Calculated properties

HSE06+D3 predicts that CONBr (space group Cmc21) has a ΔH_f of -0.03 eV/atom. r2SCAN predicts that LaIr3Ga2 (space group P6/mmm) has a ΔH_f of -0.75 eV/atom. r2SCAN+U gives MgNiTc2O6 (space group R3) a ΔH_f of -1.90 eV/atom. r2SCAN gives FeOsIr (space group Amm2) a ΔH_f of 0.02 eV/atom. PBEsol predicts that NdSn4Sb4 (space group P-3m1) has a ΔH_f of -0.25 eV/atom. r2SCAN gives BaLaAgCuO4 (space group P4mm) a ΔH_f of -2.08 eV/atom. r2SCAN gives Sc2Zr13Al5 (space group I4/mmm) a ΔH_f of -0.29 eV/atom. r2SCAN gives antifluorite Li2S (space group Fm-3m) a ΔH_f of -1.51 eV/atom. Experimentally, it has a formation enthalpy of -441.4 kJ/mol (298.15 K). PBE predicts that CaCrO2 (space group P2/c) has a ΔH_f of -2.14 eV/atom. PBE predicts that FeNiSi (space group Pnma) has a ΔH_f of -0.42 eV/atom. r2SCAN+rVV10 predicts that ytterbium(II) chloride (YbCl2) (space group P6_3mc) has a ΔH_f of -2.66 eV/atom. In experiments on YbCl2 (Pbca), the formation enthalpy is -800 kJ/mol, or -2.76 eV/atom (298 K). r2SCAN+rVV10 gives orthorhombic potassium dihydrogen arsenate a ΔH_f of -1.51 eV/atom. As measured, KH2AsO4 (I-42d) has a formation enthalpy of -1180.7 kJ/mol (298 K). r2SCAN gives LuNi2B2 (space group C2/c) a ΔH_f of -0.59 eV/atom. r2SCAN+rVV10 gives WSe2 (space group C2/m) a ΔH_f of -0.52 eV/atom. Experiment gives WSe2 (P63/mmc) a formation enthalpy of -0.6402 eV/atom (298 K). PBE predicts that CrU2N3 (space group Immm) has a ΔH_f of -1.15 eV/atom. r2SCAN predicts that CuNi2Sb2O6(OH)4 (space group P2_1/c) has a ΔH_f of -1.23 eV/atom.